Calculated properties

crystal, space group, theory, excited-electron lifetime at 2 eV from one-shot GW [fs], single-shot GW inelastic MFP of excited electrons at 2 eV [nm], single-shot GW inelastic MFP of excited electrons at 5 eV [nm], inelastic lifetime τ of 2 eV holes in the G0W0 approximation [fs], hole IMFP at 2 eV (G0W0) [nm]
GaMg₆Ge₂, P6̄2m, G0W0@r2SCAN, 13.5, 10.1, 2.0, 4.6, 4.0
CrMo₂B₂, P4/mbm, G0W0@r2SCAN, 5.5, 1.3, 1.0, 7.3, 1.8
Ta3Pd2, R-3m, G0W0@r2SCAN, 5.6, 2.6, 0.7, 4.5, 1.6
Hg₂CuTe₃, Imm2, G0W0@r2SCAN, 11.8, 6.1, 1.75, 1.9, 0.5